DFT results

Calculations on E-phase TiNiSi(001) surface (d<sub>slab</sub> = 10.4 Å) with PBEsol yield a density of states within about 0.2 eV of the Fermi energy of 0.830 states/eV per atom.